First-principles data

a shorted capacitor of tetragonal (P4mm) PbTiO3 (001) between Cr(001) electrodes, 16 cation planes thick, ending in TiO2 below and PbO above, bcc Cr strained to fit the film, abrupt single-domain model, polarized away from the top interface | r²SCAN+rVV10 (remark: not checked against measurements; sensitive to the k-mesh; carriers spilled into the film in r2SCAN+rVV10, so barriers and fields reflect a pinned band edge, not the interface) | electric displacement field in the film's middle: 89.2 μC/cm²